DFT results

rev-vdW-DF2 gives an anti-aligned HfSe<sub>2</sub>-on-GaSe bilayer in the AbbA AcB registry (sites lettered from the bottom, anions in capitals, strained to a common lattice) (remark: not checked against measurements) an out-of-plane potential difference (top minus bottom, in vacuum) of -114.0 mV. optB86b-vdW gives an antiparallel bilayer of SnS2 on H-MoTe2 midway between AbA BaC and AbA CbA stacking (sites lettered from the bottom, anions in capitals, strained to a common lattice) (remark: not checked against measurements; rough, as the gap is nearly or fully closed) an out-of-plane potential difference (top minus bottom, in vacuum) of -230.9 mV.